DFT results

With r2SCAN, we obtain for wurtzite GaN with Ca on 25% of the cation sites and Ge on 25% of the cation sites (stress-free, one quasi-random Ga24Ca12Ge12N48 cell, uniform polarization reversal through the layered hexagonal structure) (remark: not checked against measurements) a ferroelectric switching barrier of 348.4 meV per formula unit, an energy difference between the reversed and initial states at fixed dopant positions of 8.9 meV per formula unit and a ferroelectric polarization P_s along c, half of the total reversal 2P_s of 118.0 μC cm⁻². Calculations on wurtzite-structure ZnO with 25% of its cation sites occupied by Ca (biaxially strained (+2%) (0001) film, single Zn₃₆Ca₁₂O₄₈ SQS, coherent polarization reversal through the layered hexagonal phase) with PBEsol (remark: not checked against measurements) yield a ferroelectric switching barrier of 99.4 meV per formula unit, an energy difference between the reversed and initial states at fixed dopant positions of 3.9 meV per formula unit and a ferroelectric polarization P_s along c, half of the total reversal 2P_s of 61.5 μC cm⁻².